With transition-state theory on rev-vdW-DF2//r2SCAN+rVV10, we obtain for the reaction O-Hf(NEtMe)3* → O-HfH(NEtMe)2* + MeN=CHMe (β-hydride elimination; following O-H* + Hf(NEtMe)4 → O-Hf(NEtMe)3* + HNEtMe; the grafted Hf is bonded to one O and one OH of the surface) on α-cristobalite SiO2(101) with 4.9 single silanols per nm² (1.63 nm² cell) (remark: not checked against measurements; the products lie above the transition state; the saddle may be that of another motion) a log10 of the rate constant of crossing the barrier in s⁻¹ (100 °C) of -7.1, a log10 of the rate constant of crossing the barrier in s⁻¹ (200 °C) of -2.9, a log10 of the rate constant of crossing the barrier in s⁻¹ (300 °C) of -0.1 and a log10 of the rate constant of crossing the barrier in s⁻¹ (400 °C) of 1.8. Calculations on the reaction H* + H* → H2(g) (recombinative desorption) with one atom from each of two neighbouring top atoms that aren't dimerised (GeH-H and GeH-H) on H-covered Si(001)-2×1, with its top two layers of Ge (2.36 nm² cell) with transition-state theory on r2SCAN+rVV10 (remark: this method missed its lab check on barriers; a lower path may exist) yield a log10 of the rate constant of crossing the barrier in s⁻¹ (400 °C) of -1.9, a log10 of the rate constant of crossing the barrier in s⁻¹ (600 °C) of 1.9, a log10 of the rate constant of crossing the barrier in s⁻¹ (800 °C) of 4.3 and a log10 of the rate constant of crossing the barrier in s⁻¹ (1000 °C) of 5.9. Calculations on the reaction SnH3* → SnH* + H2(g) (elimination from an adsorbed fragment; the group's H leaves with one of its own H atoms) at the two atoms of one dimer (Si-SnH3 and Si-H) on 2×1-reconstructed Si(001), otherwise H-terminated (2.36 nm² surface cell) with transition-state theory on HSE06-D3(BJ)//r2SCAN+rVV10 (remark: not checked against measurements; a higher saddle may lie on the way; a lower path may exist; the surface rearranged as it relaxed) yield a log10 of the rate constant of crossing the barrier in s⁻¹ (400 °C) of 2.6, a log10 of the rate constant of crossing the barrier in s⁻¹ (600 °C) of 5.0, a log10 of the rate constant of crossing the barrier in s⁻¹ (800 °C) of 6.5 and a log10 of the rate constant of crossing the barrier in s⁻¹ (1000 °C) of 7.5.